Relaxed structures from a DFT study of interstitial Na at the Si core of the 30° Shockley partial in SiC (F-43m)

They can include metastable forms and reference structures, such as a clean host or a free molecule. Learned potentials proposed many of the starting structures, and made any amorphous part.

The defect in the dipole's cell (C288NaSi288, charge +2, net moment 1 μB), relaxed in r2SCAN:
577
Lattice="16.4965 -15.1155 0.7512 15.6266 15.1155 -0.6638 0 0 12.3218" pbc="T T T"
C 9.609 7.225 -0.273
Si 20.336 5.354 -0.166
C 20.322 7.228 -0.172
Si 11.407 7.844 -0.189
Si 22.09 7.865 -0.227
C 11.426 9.746 -0.166
C 16.853 2.197 -0.056
Si 13.271 2.823 -0.093
Si 18.611 2.834 -0.081
C 13.223 4.709 -0.143
C 18.572 4.715 -0.125
Si 15.002 5.336 -0.122
C 14.987 7.223 -0.132
Si 16.767 7.851 -0.128
C 16.772 9.737 -0.103
Si 13.226 10.366 -0.106
Si 18.55 10.363 -0.122
C 18.57 12.248 -0.071
Si 11.667 0.299 0.04
C 13.271 12.264 -0.034
Si 15.077 12.898 -0.017
C 9.974 -0.363 0.114
Si 9.988 -2.251 0.228
Si 20.614 -2.196 0.181
C 22.516 -5.34 0.314
C 24.322 -2.793 0.341
Si 8.253 -4.812 0.366
Si 24.313 -4.709 0.389
C 8.273 -2.994 0.36
C 6.463 -5.39 0.453
Si 4.708 -2.233 0.548
Si 26.243 -2.263 0.729
C 4.736 -0.337 0.658
Si 3.051 0.319 0.744
C 31.682 -0.321 0.842
Si 29.937 0.323 0.902
C 3.237 2.21 0.914
C 26.365 -0.281 1.038
Si 5.06 2.818 0.974
Si 26.536 2.916 1.149
C 5.099 4.712 1.058
C 26.549 4.776 1.173
Si 6.905 5.313 1.189
Si 8.71 7.859 1.243
C 7.368 -0.502 1.26
C 8.785 2.144 1.316
C 24.762 2.364 1.27
C 10.526 4.699 1.327
Si 22.992 5.396 1.288
C 22.984 7.258 1.295
Si 10.565 2.806 1.383
Si 21.264 2.856 1.403
C 15.903 4.711 1.426
C 21.237 4.732 1.364
Si 12.314 5.329 1.38
Si 17.674 5.342 1.415
C 12.306 7.222 1.365
C 17.658 7.224 1.407
Si 14.094 7.848 1.406
Si 19.431 7.854 1.379
C 14.108 9.741 1.434
C 19.43 9.732 1.4
Si 15.896 10.368 1.449
C 23.141 -0.29 1.487
C 14.18 2.195 1.471
C 19.517 2.205 1.464
Si 15.948 2.826 1.472
C 15.936 12.26 1.511
Si 17.726 12.895 1.497
C 12.525 -0.325 1.618
C 17.846 -0.318 1.582
Si 9.001 0.268 1.57
Si 14.278 0.31 1.581
Si 19.593 0.323 1.552
C 14.399 -12.899 1.694
Si 16.191 -12.269 1.672
C 16.231 -10.38 1.731
Si 18.021 -9.755 1.742
Si 16.218 -4.719 1.738
C 16.172 -2.833 1.687
Si 12.608 -2.209 1.705
Si 17.936 -2.204 1.683
Si 24.768 0.594 1.742
Si 12.697 -9.726 1.782
C 12.692 -7.852 1.798
C 18.032 -7.863 1.764
Si 14.467 -7.227 1.766
Si 19.82 -7.241 1.8
C 14.446 -5.345 1.752
C 19.812 -5.346 1.779
Si 10.888 -4.731 1.816
Si 21.597 -4.718 1.827
C 10.855 -2.852 1.78
C 21.561 -2.818 1.757
Si 7.359 -2.302 1.841
Si 23.339 -2.175 1.797
C 23.416 -7.888 1.918
Si 9.136 -7.241 1.897
C 9.125 -5.377 1.909
C 25.226 -5.338 1.967
Si 5.576 -4.76 2.009
C 5.59 -2.891 2.037
Si 27.04 -4.762 2.129
Si 5.798 0.274 2.114
C 27.107 -2.866 2.24
Si 28.919 -2.222 2.281
C 2.192 -0.325 2.276
Si 0.45 0.317 2.328
C 29.056 -0.325 2.432
Si 27.346 0.336 2.544
C 5.989 2.153 2.505
C 27.387 2.233 2.657
Si 25.665 5.4 2.735
Si 7.817 2.741 2.78
Si 23.885 2.975 2.839
C 7.814 4.662 2.766
C 23.878 4.813 2.82
Si 9.607 5.312 2.841
C 9.611 7.222 2.809
C 22.169 2.231 2.941
C 13.22 4.705 2.938
Si 20.338 5.358 2.912
C 14.988 7.223 2.949
C 20.323 7.233 2.907
Si 11.409 7.839 2.897
Si 22.093 7.874 2.851
C 11.43 9.735 2.924
Si 22.228 0.343 3.038
C 11.482 2.182 2.965
C 16.856 2.199 3.023
Si 13.264 2.817 2.989
Si 18.613 2.836 2.997
C 18.574 4.717 2.954
Si 15.001 5.335 2.958
Si 16.769 7.852 2.952
C 16.778 9.741 2.978
Si 13.226 10.362 2.981
Si 18.56 10.369 2.958
C 18.602 12.26 3.009
C 15.193 -0.32 3.127
C 20.498 -0.308 3.114
Si 11.583 0.301 3.132
Si 16.942 0.314 3.107
C 13.275 12.257 3.059
Si 15.073 12.895 3.07
C 17.06 -12.903 3.201
Si 18.86 -12.274 3.213
C 13.511 -2.839 3.244
C 18.856 -2.83 3.246
Si 15.269 -2.205 3.215
C 9.79 -0.343 3.215
Si 13.542 -12.254 3.258
C 13.571 -10.37 3.305
C 18.907 -10.383 3.283
Si 20.704 -9.765 3.338
Si 15.353 -9.744 3.282
C 15.357 -7.858 3.302
Si 17.138 -7.233 3.301
C 11.786 -5.354 3.341
C 17.122 -5.345 3.286
Si 13.553 -4.72 3.293
Si 18.901 -4.72 3.302
Si 9.943 -2.218 3.313
Si 20.626 -2.195 3.26
C 10.033 -7.859 3.411
C 20.723 -7.865 3.354
Si 11.805 -7.227 3.35
Si 22.517 -7.245 3.43
C 22.524 -5.329 3.395
C 24.339 -2.749 3.412
C 6.456 -5.371 3.534
Si 8.217 -4.731 3.453
Si 24.321 -4.69 3.468
C 8.179 -2.816 3.452
Si 4.77 -2.241 3.624
C 4.948 -0.349 3.714
Si 26.187 -2.194 3.75
Si 3.15 0.304 3.808
C 31.67 -0.324 3.935
Si 29.936 0.321 3.995
C 3.261 2.198 3.988
Si 5.075 2.808 4.047
C 26.426 -0.316 4.065
Si 24.782 0.542 4.056
C 5.105 4.708 4.13
Si 26.55 2.92 4.229
C 26.553 4.779 4.253
Si 6.907 5.313 4.265
Si 8.71 7.863 4.32
C 8.751 2.125 4.415
C 24.785 2.361 4.36
C 10.518 4.689 4.41
C 21.233 4.736 4.444
Si 22.987 5.408 4.374
C 12.305 7.216 4.448
C 22.982 7.266 4.376
C 14.182 2.194 4.548
C 19.512 2.208 4.543
Si 10.551 2.792 4.47
Si 15.948 2.827 4.549
Si 21.258 2.861 4.479
C 15.903 4.711 4.505
Si 12.311 5.322 4.463
Si 17.674 5.342 4.494
C 17.657 7.224 4.488
Si 14.094 7.844 4.487
Si 19.43 7.854 4.459
C 14.11 9.737 4.516
C 19.428 9.73 4.484
Si 15.898 10.367 4.529
C 23.198 -0.272 4.612
Si 14.28 0.309 4.641
Si 19.589 0.327 4.634
C 15.941 12.258 4.589
Si 17.729 12.896 4.571
C 12.531 -0.328 4.665
C 17.843 -0.317 4.666
C 14.403 -12.9 4.777
Si 16.19 -12.266 4.755
C 16.232 -10.378 4.812
Si 18.02 -9.75 4.823
C 18.034 -7.859 4.845
Si 14.469 -7.226 4.847
C 14.447 -5.344 4.835
Si 16.219 -4.718 4.819
C 10.855 -2.856 4.835
C 16.173 -2.832 4.769
C 21.576 -2.808 4.838
Si 12.608 -2.211 4.771
Si 17.937 -2.203 4.763
Si 8.929 0.261 4.822
Si 12.7 -9.724 4.862
C 12.694 -7.85 4.88
Si 19.822 -7.237 4.88
C 19.816 -5.341 4.86
Si 10.889 -4.733 4.883
Si 21.603 -4.71 4.906
Si 23.361 -2.151 4.872
C 23.417 -7.888 4.996
Si 9.136 -7.24 4.958
C 9.125 -5.379 4.955
C 25.222 -5.334 5.044
Si 5.573 -4.765 5.101
Si 7.337 -2.295 5.102
Si 27.03 -4.742 5.201
C 5.577 -2.899 5.15
C 27.07 -2.842 5.288
C 2.207 -0.324 5.324
Si 28.892 -2.216 5.356
Si 0.46 0.316 5.388
Si 5.722 0.291 5.368
C 29.022 -0.318 5.52
Si 27.29 0.345 5.601
C 5.956 2.177 5.603
C 7.341 -0.489 5.681
C 27.388 2.233 5.734
C 7.808 4.67 5.847
Si 25.659 5.404 5.811
Si 7.798 2.756 5.871
Si 23.882 2.942 5.888
C 23.878 4.795 5.894
Si 9.606 5.315 5.921
C 9.61 7.224 5.887
Si 22.088 7.87 5.933
C 11.499 2.184 6.044
C 22.159 2.24 6.015
C 13.224 4.708 6.019
C 18.57 4.717 6.035
Si 15.003 5.336 6.039
Si 20.333 5.357 5.991
C 14.988 7.222 6.03
C 20.32 7.23 5.988
Si 11.407 7.844 5.974
Si 16.768 7.85 6.034
C 11.426 9.744 5.996
Si 18.551 10.363 6.04
Si 22.241 0.368 6.093
C 16.85 2.198 6.102
Si 13.271 2.823 6.068
Si 18.606 2.837 6.076
C 16.774 9.736 6.06
Si 13.225 10.364 6.057
C 18.572 12.247 6.092
C 13.27 12.26 6.13
Si 15.075 12.896 6.147
C 15.172 -0.32 6.207
C 20.507 -0.302 6.188
Si 11.666 0.299 6.2
Si 16.927 0.313 6.186
C 17.066 -12.904 6.278
Si 13.543 -12.257 6.338
Si 18.865 -12.275 6.288
C 13.499 -2.835 6.324
C 18.858 -2.828 6.324
Si 15.26 -2.204 6.293
Si 20.627 -2.192 6.332
C 9.974 -0.363 6.275
C 13.571 -10.372 6.386
C 18.908 -10.384 6.358
Si 20.706 -9.77 6.415
Si 15.353 -9.745 6.362
C 15.357 -7.859 6.382
C 20.723 -7.869 6.433
Si 11.8 -7.224 6.43
Si 17.138 -7.233 6.382
C 11.777 -5.348 6.422
C 17.123 -5.345 6.367
Si 13.546 -4.718 6.373
Si 18.901 -4.72 6.381
Si 9.988 -2.25 6.389
C 10.023 -7.846 6.491
Si 22.516 -7.249 6.509
C 22.521 -5.334 6.476
Si 8.252 -4.811 6.527
Si 24.315 -4.697 6.545
C 8.273 -2.993 6.521
C 24.324 -2.762 6.488
C 6.462 -5.387 6.615
Si 4.709 -2.233 6.71
Si 26.154 -2.194 6.806
C 4.737 -0.337 6.821
Si 3.053 0.319 6.907
C 31.685 -0.322 7.01
C 26.313 -0.292 7.091
Si 29.938 0.321 7.062
C 3.238 2.21 7.076
Si 5.061 2.818 7.135
C 5.099 4.712 7.218
Si 26.542 2.913 7.29
C 26.546 4.772 7.329
Si 6.905 5.312 7.349
C 7.369 -0.501 7.421
C 24.76 2.353 7.409
Si 22.984 5.407 7.445
Si 8.71 7.858 7.399
C 8.785 2.144 7.477
Si 10.565 2.806 7.544
C 10.526 4.699 7.488
C 21.23 4.738 7.523
Si 12.314 5.329 7.542
C 12.306 7.223 7.527
C 22.981 7.265 7.457
Si 19.431 7.855 7.54
Si 24.745 0.539 7.562
C 14.18 2.194 7.632
C 19.506 2.208 7.62
Si 15.947 2.826 7.632
Si 21.249 2.865 7.552
C 15.903 4.71 7.587
Si 17.674 5.342 7.576
C 17.658 7.224 7.569
Si 14.095 7.848 7.567
C 14.108 9.74 7.596
C 19.431 9.732 7.561
Si 15.896 10.367 7.61
C 17.833 -0.318 7.737
C 23.114 -0.299 7.668
Si 9.002 0.268 7.731
Si 14.276 0.309 7.741
Si 19.573 0.326 7.702
C 15.936 12.258 7.673
Si 17.725 12.894 7.659
Si 16.193 -12.269 7.834
C 16.167 -2.835 7.845
Si 17.929 -2.204 7.836
C 12.524 -0.325 7.778
C 14.404 -12.901 7.857
C 16.232 -10.381 7.892
Si 18.021 -9.755 7.903
Si 12.697 -9.728 7.939
C 18.032 -7.864 7.925
Si 14.466 -7.228 7.925
C 14.445 -5.347 7.912
C 19.81 -5.346 7.94
Si 16.216 -4.72 7.897
C 10.854 -2.851 7.941
C 21.556 -2.819 7.918
Si 12.607 -2.209 7.865
Si 23.334 -2.178 7.935
C 12.691 -7.853 7.957
Si 19.819 -7.243 7.96
Si 10.887 -4.731 7.976
Si 21.595 -4.721 7.985
Si 7.36 -2.302 8.002
C 23.416 -7.89 8.078
Si 9.135 -7.238 8.058
C 9.124 -5.375 8.07
C 25.221 -5.34 8.121
Si 5.576 -4.76 8.171
C 5.591 -2.891 8.199
Si 27.027 -4.741 8.273
Si 5.8 0.274 8.276
C 27.061 -2.835 8.35
Si 28.888 -2.221 8.426
C 2.191 -0.326 8.44
Si 0.448 0.316 8.49
C 29.016 -0.322 8.579
Si 27.296 0.339 8.66
C 5.989 2.153 8.666
C 27.376 2.229 8.805
Si 7.817 2.741 8.941
C 7.814 4.661 8.926
Si 25.663 5.397 8.891
Si 23.861 2.977 8.967
C 23.874 4.81 8.969
Si 9.607 5.313 9.001
C 9.609 7.223 8.968
Si 22.092 7.875 9.015
C 11.483 2.182 9.127
C 22.146 2.238 9.088
C 13.22 4.705 9.099
C 18.573 4.717 9.116
Si 15.001 5.335 9.12
Si 20.336 5.359 9.073
C 14.988 7.223 9.11
C 20.323 7.234 9.069
Si 11.405 7.846 9.053
Si 16.769 7.852 9.114
C 11.422 9.749 9.074
C 16.779 9.74 9.139
Si 13.221 10.366 9.137
Si 18.56 10.368 9.119
Si 22.16 0.356 9.17
C 16.853 2.198 9.184
Si 13.264 2.817 9.151
Si 18.609 2.837 9.158
C 13.261 12.263 9.208
C 18.602 12.259 9.17
Si 15.065 12.896 9.225
C 15.189 -0.322 9.287
C 20.457 -0.313 9.262
Si 11.584 0.301 9.293
Si 16.936 0.313 9.267
C 17.06 -12.904 9.364
Si 13.538 -12.257 9.413
Si 18.86 -12.276 9.374
C 18.905 -10.385 9.444
Si 15.35 -9.747 9.442
C 17.116 -5.349 9.447
C 13.509 -2.84 9.405
C 18.838 -2.837 9.401
Si 15.267 -2.206 9.374
Si 20.594 -2.201 9.401
C 9.791 -0.343 9.376
C 13.566 -10.374 9.464
Si 20.702 -9.769 9.499
C 15.353 -7.861 9.462
C 20.719 -7.87 9.515
Si 11.803 -7.23 9.51
Si 17.134 -7.237 9.461
C 11.785 -5.356 9.501
Si 13.551 -4.722 9.453
Si 18.892 -4.727 9.461
Si 9.944 -2.218 9.474
C 10.031 -7.862 9.57
Si 22.514 -7.254 9.59
C 22.516 -5.339 9.556
Si 8.217 -4.731 9.614
Si 24.314 -4.713 9.622
C 8.18 -2.817 9.614
C 24.317 -2.777 9.551
C 6.455 -5.371 9.697
Si 4.77 -2.241 9.785
Si 26.165 -2.208 9.878
C 4.948 -0.349 9.876
Si 3.15 0.303 9.968
Si 24.706 0.595 10
C 31.652 -0.322 10.09
Si 29.912 0.324 10.145
C 3.261 2.197 10.149
C 26.334 -0.297 10.184
Si 5.075 2.807 10.209
C 5.104 4.706 10.291
Si 26.54 2.914 10.374
C 26.547 4.772 10.411
Si 6.907 5.311 10.427
C 24.764 2.349 10.478
Si 22.989 5.399 10.536
C 22.983 7.258 10.537
Si 8.709 7.858 10.481
C 8.751 2.125 10.576
Si 10.552 2.792 10.631
Si 21.253 2.861 10.641
C 10.518 4.69 10.571
C 21.233 4.735 10.605
Si 12.311 5.325 10.622
C 12.303 7.22 10.605
C 17.657 7.223 10.649
Si 14.093 7.847 10.647
Si 19.43 7.853 10.622
C 19.428 9.73 10.645
C 23.129 -0.269 10.676
C 14.182 2.194 10.71
C 19.509 2.206 10.704
Si 15.949 2.826 10.712
C 15.904 4.71 10.667
Si 17.674 5.341 10.657
C 14.107 9.74 10.673
Si 15.896 10.368 10.688
C 15.937 12.259 10.745
Si 17.727 12.896 10.729
C 12.532 -0.328 10.827
C 17.833 -0.32 10.827
Si 14.28 0.308 10.804
Si 19.573 0.323 10.796
C 14.391 -12.9 10.936
Si 16.185 -12.268 10.914
C 16.168 -2.836 10.93
Si 12.608 -2.212 10.933
Si 17.929 -2.205 10.924
Si 23.253 -2.228 10.946
C 16.227 -10.38 10.973
Si 18.017 -9.754 10.984
Si 12.696 -9.728 11.022
C 12.69 -7.853 11.04
C 18.028 -7.865 11.006
Si 14.466 -7.229 11.008
Si 19.815 -7.247 11.041
C 19.803 -5.353 11.02
C 14.444 -5.347 10.996
Si 10.888 -4.735 11.044
Si 16.216 -4.721 10.98
C 10.855 -2.857 10.996
C 21.515 -2.838 10.986
Si 8.929 0.261 10.983
Si 9.136 -7.244 11.119
C 9.125 -5.381 11.116
Si 21.584 -4.739 11.066
C 23.416 -7.891 11.157
C 25.22 -5.338 11.204
Si 5.573 -4.765 11.263
C 5.577 -2.9 11.312
Si 7.337 -2.295 11.263
Si 27.027 -4.743 11.357
C 27.066 -2.83 11.445
Si 28.891 -2.213 11.51
C 2.201 -0.323 11.482
Si 0.454 0.317 11.543
Si 5.722 0.29 11.528
C 28.996 -0.314 11.671
C 7.341 -0.489 11.842
Si 27.275 0.372 11.788
C 5.957 2.177 11.764
C 27.37 2.245 11.895
Na 24.763 -0.66 12.013
Si 7.798 2.756 12.032
C 7.808 4.67 12.009
Si 25.659 5.396 11.975
Si 23.884 2.913 12.062
C 23.884 4.775 12.051
Si 9.605 5.315 12.083
C 11.5 2.184 12.205
C 22.156 2.232 12.173
C 20.5 -0.31 12.342
Si 22.222 0.365 12.255
C 17.062 -12.904 12.437
Si 18.863 -12.276 12.448
C 15.174 -0.32 12.371
Si 16.93 0.312 12.352
Si 13.535 -12.253 12.498
C 13.567 -10.372 12.547
C 18.906 -10.386 12.519
Si 15.35 -9.745 12.523
C 15.355 -7.86 12.543
Si 17.136 -7.236 12.543
C 17.119 -5.347 12.528
Si 13.546 -4.719 12.535
Si 18.897 -4.724 12.545
C 13.5 -2.836 12.486
C 18.851 -2.833 12.487
Si 15.261 -2.205 12.457
Si 20.704 -9.772 12.576
C 20.72 -7.872 12.594
Si 11.799 -7.226 12.592
C 11.776 -5.35 12.583
C 10.023 -7.851 12.652
Si 22.514 -7.254 12.671
